DFT results

Crystal & Space group & Method & Remark & Result \\
\hline
C4H11NO2Te & Pmn21 & rVV10 & without LO-TO splitting & ω_max(Γ) 3187 cm⁻¹ \\
Ta8AlP3 & No. 89 & DFT (LDA) & - & D(E) averaged from about 0.4 eV below to about 0.4 eV above E_F 0.624 states/eV per atom \\